First-principles data

I⁻ + HfO dissociation channel of isolated HfOI⁻; ωB97M-V//ωB97X-D3(BJ) (remark: not checked against measurements); dissociation energy at 0 K: 1.76 eV
the gas-phase dissociation VBr3⁺ → VBr2⁺ + Br; ωB97M-V//ωB97X-D3(BJ) (remark: not checked against measurements; unsure, as CCSD(T) disagrees); dissociation energy at 0 K: 2.46 eV
gas-phase dissociation GeMe2(NMe2)⁺ → GeMe2⁺ + NMe2; ωB97M-V//ωB97X-D3(BJ) (remark: not checked against measurements); dissociation energy at 0 K: 4.10 eV
gas-phase dissociation SiCl3(OSiH3)⁺ → SiCl3 + SiH3O⁺ (rearranged); ωB97M-V//ωB97X-D3(BJ) (remark: not checked against measurements); dissociation energy at 0 K: 1.27 eV
gas-phase dissociation SnMe(NH2)⁺ → SnMe⁺ + NH2; ωB97M-V//ωB97X-D3(BJ) (remark: not checked against measurements); dissociation energy at 0 K: 1.95 eV
gas-phase dissociation TaCpCl4⁺ → TaCpCl3 + Cl⁺; ωB97M-V//ωB97X-D3(BJ) (remark: not checked against measurements); dissociation energy at 0 K: 7.01 eV
the gas-phase dissociation AlMe2(OSiH3)⁻ → AlMe(OSiH3) + CH3⁻; ωB97M-V//ωB97X-D3(BJ) (remark: not checked against measurements); dissociation energy at 0 K: 3.57 eV
AsH$_{3}$⁺ formation by elimination of neutral YCl$_{3}$ from gas-phase YCl$_{3}$(AsH$_{3}$)⁺; ωB97M-V//ωB97X-D3(BJ) (remark: not checked against measurements); dissociation energy at 0 K: 0.78 eV
gas-phase dissociation HfMe(NMe2)2⁻ → Hf(NMe2)2⁻ + CH3; ωB97M-V//ωB97X-D3(BJ) (remark: not checked against measurements); dissociation energy at 0 K: 3.17 eV
gas-phase dissociation Rh(SiH3)⁺ (rearranged) → Rh + SiH3⁺; ωB97M-V//ωB97X-D3(BJ) (remark: not checked against measurements; a ground state's spin is unsure; an atom's spin-orbit lowering may be too small); dissociation energy at 0 K: 3.70 eV
removal of one neutral chlorine atom from GaCl$_{3}$(NH$_{3}$)⁺ in vacuum to leave GaCl$_{2}$(NH$_{3}$)⁺; ωB97M-V//ωB97X-D3(BJ) (remark: not checked against measurements); dissociation energy at 0 K: 0.87 eV
gas-phase dissociation Sb(CF3)3⁺ → Sb(CF3)2⁺ (rearranged) + CF3; ωB97M-V//ωB97X-D3(BJ) (remark: not checked against measurements); dissociation energy at 0 K: 0.88 eV